Calculated properties

GFN1-xTB (tight binding) run on Si3Ge7 (space group R3m), +2% biaxial strain in the (0001) plane, other dimensions held finished: elastic strain energy = 9.604 meV atom⁻¹, avg. in-plane stress (+ = tension) = 3.061 GPa
r²SCAN run on CaMgSe2 (space group P4/mmm, #123) finished: ΔHf = -1.8 eV/atom
GGA-PBEsol run on BeHg3S4 (space group P-43m) finished: maximum phonon frequency at Γ (simulation cell) = 480.5 1/cm, ν_VRH = 0.348, polycrystalline P-wave velocity = 3.757 km/s, speed of sound (shear waves, polycrystal) = 1.812 km/s, Debye temperature (elastic) = 216.6 K
GGA-PBEsol run on AcLu3O6 (space group Cm) (remark: doubtful) finished: CBM effective mass = 0.52 m₀
MS-B86bl run on WRuSiGe3 (space group Amm2) (remark: doubtful: it includes the strain energy of another functional's geometry) finished: ΔHf = 0.0 eV/atom
LDA run on Cs2BaMnBr6 (space group P-3m1) finished: largest local magnetic moment (spin contribution) = 4.272 Bohr magnetons
rVV10 run on MgHg2Zn2Se5 (space group I-4m2, #119) finished: atomic volume = 27 Å3/atom
Hartree-Fock run on Ga3AlAs2Sb2 (space group R3m, #160), ε_[1-100] = -2%, uniaxial finished: atomic volume = 27 Å3/atom
r²SCAN run on B3P2Sb (space group P3m1), +0.5% biaxial strain in the (0001) plane finished: calculated minimum direct band gap = 1.701 eV
r²SCAN run on Al3BP3Sb (space group P3m1, #156) finished: softest optical mode frequency at q = 0 (negative if unstable) = 51.93 1/cm
GGA-PBEsol run on CuAl5 (space group P-3m1, #164), constrained to the AgAl5 lattice finished: ρph(300 K) in the ab plane = 7.051 μΩ cm, c-axis electron-phonon resistivity at 300 K = 10.30 μΩ cm, e-ph coupling constant = 0.679, electron MFP at 300 K = 9.212 nm
GGA-PBEsol run on MgScCu (space group I4mm) finished: softest optical mode frequency at q = 0 (negative if unstable) = 177.9 1/cm, ρph(300 K) in the ab plane = 18.00 μΩ cm, c-axis electron-phonon resistivity at 300 K = 21.22 μΩ cm, e-ph coupling constant = 0.410, electron MFP at 300 K = 6.054 nm
HSE run on SnGe6C (space group P3m1, #156), ε_[0001] = +1.5%, uniaxial finished: near-Fermi-level density of states (DOS, window half-width ≈ 0.2 eV) = 0.128 states/eV per atom
PBE0-1/3 run on Ga7NAs6 (space group R3m, #160) finished: calculated minimum direct band gap = 0.603 eV
PET-OMAD-S (machine-learned potential) run on Zn7SeS5Te (space group Cm, #8) finished: atomic volume = 21 Å3/atom
r²SCAN run on magnesite (MgCO3), ε_[1-100] = -4.5%, uniaxial finished: mean transverse strain ε_trans = 1.339 %
optB86b-vdW run on CaScCu2Pb2 (space group P-3m1) finished: atomic volume = 22 Å3/atom
MACE-MPA-0 (machine-learned potential) run on AlAsO4 (space group I-4, #82), constrained to the AlPO4 lattice finished: second-order elastic constant C44 = 15.82 GPa, ν_VRH = 0.208, polycrystalline P-wave velocity = 4.074 km/s, speed of sound (shear waves, polycrystal) = 2.474 km/s, Debye temperature (elastic) = 320.4 K
r2SCANh run on Ba2AlBiO6 (space group Fm-3m, #225) finished: calculated minimum direct band gap = 1.220 eV
HSE run on AlB2N3 (space group P3m1, #156), at 2.5 GPa finished: calculated minimum direct band gap = 5.721 eV
optB88-vdW+SOC run on BaSrCaFeO6 (space group F-43m, #216) finished: near-Fermi-level density of states (DOS, window half-width ≈ 0.2 eV) = 0.394 states/eV per atom, largest local magnetic moment (spin contribution) = 2.219 Bohr magnetons, largest absolute orbital contribution to an atom's magnetic moment = 0.003 Bohr magnetons
r²SCAN run on RbFeSe2 (space group I-4m2, #119) (remark: not the ground state; doubtful: it relaxed to a cell whose proportions differ from the given one's by over 8%) finished: softest optical mode frequency at q = 0 (negative if unstable) = 72.29 1/cm
LDA run on Sn3SiS4Te4 (space group P1, #1) finished: ΔHf = -0.2 eV/atom
HSE run on ZrNbRu (space group I4mm) (remark: without LO-TO splitting) finished: highest optical phonon frequency at Γ = 275 1/cm